SiO2 (P3121), α-quartz structure, in uniaxial strain normal to (11-20), lateral lattice held
functional: r²SCAN
Si-O bond length (most elongated bond of this type) under a tensile strain of 33.8%: 2.269 angstrom
Si-O bond length (most elongated bond of this type) under a tensile strain of 34.5%: 2.352 angstrom
Si-O bond length (most elongated bond of this type) under a tensile strain of 36%: 2.506 angstrom

a-Al2O3/a-InGaZn4O7 stack, added Al atom (bonded to 5 O at 1.78 to 2.03 Å; 2.3 Å into the amorphous InGaZn4O7 from the interface) at Al on Zn's site with added H (charge +2; 2.2 Å into the amorphous InGaZn4O7 from the interface) in a stack
functional: HSE06 ΔSCF
remark: atoms' shifts narrowly missed their lab check; one small model of the interface; includes a wider rearrangement of the stack; the frozen core made Al's shifts 12% off in test molecules; includes this model's interface dipole
ΔBE(Al 2p) vs. the interior mean of defect-free amorphous Al2O3: 0.50 eV

wurtzite GaN with Zn on 16.7% of the cation sites and Hf on 16.7% of the cation sites, (0001) film at -2% biaxial strain, one quasi-random Ga32Zn8Hf8N48 cell
functional: r²SCAN
remark: not checked against measurements
ε⊥(0) relative to c at fixed strain: 10.39
static dielectric constant parallel to c at constant strain, ε∥^S: 12.22

EtI adsorbed on bare Mo(110), coverage 0.89 per nm², reacted: split into C2H5 (on Mo) and I (on Mo), 1 I-C bond opened
functional: r²SCAN+rVV10
remark: this method missed its lab check; other products may be lower
reactive adsorption energy E_ads vs. gas-phase adsorbate (more negative = stronger binding): -3.78 eV

splitting of CFCO* into co-products CF* and CO* on the (0001) face of ruthenium
functional: r²SCAN+rVV10//rev-vdW-DF2
remark: not checked against measurements
reaction energy with each species adsorbed separately: -1.35 eV

8-formula-unit rutile TiO2 cell containing 1 Be in place of Ti and 1 more in interstitial positions, energetically preferred among sampled configurations, mechanically free, P1 structure
functional: LDA
remark: not checked against measurements; the rutile cell is partly reconstructed
computed energy band gap: 2.22 eV

one Ru adatom on 0.25 ML S/Cu(111)
functional: RPBE
remark: the same calculation in r2SCAN+rVV10 missed its lab check on metal adatoms; functionals disagree on its spin; the added element's arrangement is assumed
ΔE_ads from the free atom (negative = exothermic): -4.535 eV

breaking of the In-Sb bond in a cluster model of InSb, InCl2(H2O)-SbH2, on reaction with HBr in the aqueous phase, 3 additional explicit water molecules, 1 M preassociated etchant, incoming ligand binds to the metal first
functional: ωB97M-V/C-PCM//B3LYP-D4
remark: this method missed its lab check; the change with temperature is unreliable; the metal has fewer neighbors than in many solids, so may react far more easily than its film; the metal may hold too few waters; ωB97M-V's barriers on metals are below measured ones
log10 of the pseudo-first-order Eyring rate constant per bond in s⁻¹ at 80 °C and 1 mol/L preassociated etchant: -0.8

a-InGaZnO4 (cooling rate 270 K/ps), Ga atom (neighbours O at 1.83, 1.86, 1.88 and 1.95 Å; nearest metal Ga at 2.96 Å; 2.15 Å from the defect) at an O vacancy (charge +2; the missing O was bonded to 1 In, 2 Ga and 1 Zn; nearest metals Ga at 2.1 Å, In at 2.2 Å, Ga at 2.3 Å, Zn at 2.4 Å and Ga at 3.6 Å)
functional: LAK ΔSCF on r²SCAN geometries
remark: not checked against measurements; a learned potential made the glass; without the cell's charged background, about 0.2 eV higher per unit of positive charge
ΔBE(Ga 2p) relative to the Ga mean in the defect-free film: 0.92 eV

an isolated pair of neutral Kr and Rb atoms, lowest electronic state found, relative to the separate atoms
functional: scalar-relativistic CCSD(T)
remark: not checked against measurements
interaction energy ΔE_int at 0.3 Å: 8504.5 eV
interaction energy ΔE_int at 0.35 Å: 5761.6 eV
interaction energy ΔE_int at 0.4 Å: 3989.5 eV
interaction energy ΔE_int at 0.45 Å: 2873.4 eV
interaction energy ΔE_int at 0.5 Å: 2149.6 eV
interaction energy ΔE_int at 0.6 Å: 1167.6 eV

isolated neutral Ca–Mo diatomic system, lowest electronic state found, relative to the separated-atom limit
functional: scalar-relativistic r²SCAN
remark: not checked against measurements
interaction energy ΔE_int at 0.25 Å: 8891.3 eV
interaction energy ΔE_int at 0.3 Å: 5894.4 eV
interaction energy ΔE_int at 0.35 Å: 4060.5 eV
interaction energy ΔE_int at 0.4 Å: 2807.1 eV
interaction energy ΔE_int at 0.45 Å: 2010.1 eV
interaction energy ΔE_int at 0.5 Å: 1482.8 eV

a-Al2O3/a-InGaZnO4 heterojunction, interface #2
functional: HISS
remark: one small model of the interface; the same calculation in HSE06 missed its lab check
valence band discontinuity, Ev of amorphous InGaZnO4 minus Ev of amorphous Al2O3: -0.06 eV
CB offset for electrons in a-InGaZnO4 at the a-Al2O3 barrier, EC(a-Al2O3) − EC(a-InGaZnO4): 3.02 eV

interstitial H in the subsurface of Si-terminated tetragonal WSi2(112), areal hydrogen concentration 1.2 nm⁻², lowest-energy configuration with the atom 2.15–4.3 Å below the surface
functional: rev-vdW-DF2
height h of H above the top atoms of the bare surface: -3.57 angstrom
H–Si nearest-neighbour distance: 1.77 angstrom
H–W nearest-neighbour distance: 1.84 angstrom
Bader charge on H: -0.56 e

amorphous In-Ga oxide (In:Ga = 1:2), O atom (bonded to 2 In and 2 Ga at 1.87 to 2.41 Å), defect-free, quenched sample 2
functional: r²SCAN with semicore states
remark: such values missed their lab check; a learned potential made the glass
NQCC C_Q for ¹⁷O: -2.41 MHz

4H-SiC, Mn interstitial defect, at the chemical-potential limit giving the lowest formation energy, Δμ(Mn) = -0.39 eV (elemental reference)
functional: r²SCAN with HSE06 band edges
remark: a lower state may be missing; not checked against measurements
defect formation energy with EF halfway between the VBM and CBM: 5.39 eV

amorphous Si3N4 surface with 4.3 NH2 nm⁻² and 4.3 NH nm⁻², Mo(CO)6 adsorbed on a full inhibitor layer of trichloro(propyl)silane (bound by Si(nPr)Cl3 + H* → SiC3H7Cl2* + HCl; 2.6 per nm²), less one molecule per cell,, A = 1.16 nm², P = 10 Pa
functional: transition-state theory on rev-vdW-DF2//r²SCAN+rVV10
remark: not checked against measurements; one patch of a glass that a learned potential made; the slab has a lower form; with estimated vibrations
log10 of the equilibrium fractional coverage by the intact molecule at 250 °C, ignoring reactions: -9.1